Y₃AlO₆ [Cmc2₁] was studied in a search for surface states (r²SCAN), where its computed intrusion of empty surface bands into the bulk gap equals 1.00 eV, its computed intrusion of filled surface bands into the bulk gap equals 0.10 eV and its computed part of the energy gap E_g taken up by surface states equals 1.10 eV.